Computed values

HSE06 hybrid DFT gives an orthorhombic UReB4(010) slab in Cmmm (13.9 Å slab) a vacuum work function of 3.11 eV.
HSE06 hybrid DFT gives a film with its surfaces parallel to the (001) planes of PtNi2 (ca. 11 Å thick) (remark: doubtful: the cells may be in different spin or electronic states, so their differences needn't come from the stated change) a vacuum work function of 4.87 eV.
DFT-LDA gives a cubic ScAgZn2(110) slab in Fm-3m (18.0 Å slab) a vacuum work function of 4.19 eV.
DFT (PBEsol) gives a tetragonal IrNiCu2(110) slab in P4mm (3.7 Å slab) a vacuum work function of 5.11 eV.
DFT (PBEsol) gives a tetragonal Pd3AuZn4(110) slab in P4/mmm (4.1 Å slab) (remark: doubtful) a vacuum work function of 4.68 eV.
DFT (PBEsol) gives the (100) surface of LaRh2Si2 in I4/mmm (6.1 Å film) a vacuum work function of 3.95 eV.
r2SCAN meta-GGA gives the (101) surface of PtSi in I4/mcm (8.0 Å film) a vacuum work function of 4.70 eV. As measured, PtSi (Pnma) has a work function of 5.4 eV (300 K).
WC gives a tetragonal Ti6CBi2(101) slab in I4/mmm (14.5 Å slab) a vacuum work function of 3.59 eV.